{"formula": "wz-CoO(0001) with 5.7 bridging OH nm⁻², as a model of the native oxide on cobalt", "case": "H2O adsorbed on a full inhibitor layer of acetic acid (bound by AcOH + OH* → C2H3O2* + H2O; 5.7 per nm²), in-plane cell area 1.40 nm²", "xc": "r2SCAN+rVV10", "shortest H–O distance between the molecule and the surface (H in the molecule, O in the surface) [Å]": 1.88, "net molecular charge in the adsorbed state (Bader partitioning) [e]": -0.02}
{"formula": "amorphous WO3, OH coverage 4.1 nm⁻² (native WOx model)", "case": "H2 adsorbed on a full inhibitor layer of (dimethylamino)trimethylsilane (bound by SiMe3(NMe2) + H* → SiC3H9* + C2H7N; 2.7 per nm²), in-plane cell area 1.46 nm²", "xc": "r2SCAN+rVV10", "remark": "one patch of a glass that a learned potential made", "shortest H–O distance between the molecule and the surface (H in the molecule, O in the surface) [Å]": 2.68, "net molecular charge in the adsorbed state (Bader partitioning) [e]": 0.00}
{"formula": "amorphous SiO2 with 4.1 OH per nm², carrying the product of Ru(chd)(CO)3 → Ru(chd)(CO)2* + CO", "case": "H2 adsorbed, in-plane cell area 1.45 nm²", "xc": "r2SCAN+rVV10", "remark": "one patch of a glass that a learned potential made; the precursor's own reaction is doubtful; the slab has a lower form", "shortest H–O distance between the molecule and the surface (H in the molecule, O in the surface) [Å]": 2.86, "net molecular charge in the adsorbed state (Bader partitioning) [e]": 0.00}
{"formula": "amorphous Ta2O5 surface with 4.7 OH groups per nm² after Ru(tmm)(CO)3 reacts with O-H* to form O-Ru(CO)3(tmm·H)*", "case": "H2 adsorbed, in-plane cell area 1.27 nm²", "xc": "r2SCAN+rVV10", "remark": "one patch of a glass that a learned potential made; the slab has a lower form", "shortest H–O distance between the molecule and the surface (H in the molecule, O in the surface) [Å]": 2.71, "net molecular charge in the adsorbed state (Bader partitioning) [e]": 0.00}
{"formula": "amorphous HfO2 with 6.7 OH per nm²", "case": "bis(cyclopentadienyl)dimethylhafnium adsorbed on a full inhibitor layer of trimethoxy(propyl)silane (bound by Si(nPr)(OMe)3 + H* → SiC5H13O2* + CH4O; 2.5 per nm²), less one molecule per cell,, 1.19 nm² cell", "xc": "r2SCAN+rVV10", "remark": "one patch of a glass that a learned potential made", "shortest H–O distance between the molecule and the surface (H in the molecule, O in the surface) [Å]": 2.30, "Hf height of the precursor above the pristine layer's top heavy atom [Å]": 0.6, "net molecular charge in the adsorbed state (Bader partitioning) [e]": 0.00}